The Sc–H complex (Sc_Hf–Hᵢ) in baddeleyite-type HfO₂ (charge -1, spin 1/2, about C1 symmetry, nucleus: Hf with 7 O at 2.08 to 2.24 Å, 3.34 Å from the atom with the most spin) was studied in PBEsol on HSE06 geometries (remark: hardly checked against measurements for such a metal; this charge is never the stable one; the orbital term is left out, and may be large; the isotropic part lacks core polarization), where its ¹⁷⁷Hf Fermi contact hyperfine interaction equals -8.11 MHz and its dipolar ¹⁷⁷Hf hyperfine coupling constant T (A∥ = a_iso + 2T) equals 4.48 MHz.